Calculated properties

NiCs2As2 [Cmcm, orthorhombic], temperature: 600, doping: 20 | r²SCAN | conductivity mass with 10²⁰ electrons per cm³ at 600 K 1.05 mₑ | complexity factor with 10²⁰ electrons per cm³ at 600 K 3.2 | peak power factor with electrons at 600 K for 10 fs 37.5 μW/(cm K²) | peak power factor with electrons at 600 K for 10 fs along the best axis 72.6 μW/(cm K²) | ratio of the best axis's peak power factor with electrons at 600 K to the worst axis's at that doping 8.3 | conductivity mass with 10²⁰ holes per cm³ at 600 K 4.86 mₑ